DFT results

Calculations on arsenic replacing aluminum in ScAl7N8 (No. 8) (ordered-alloy cell, site 2a, N coordination number 4, mean interatomic distance to these N atoms 1.91 Å) with DD-RSH-CAM (remark: a charge may not be stable; a further charge may be stable) yield a lowest thermodynamically stable charge state of -4 e.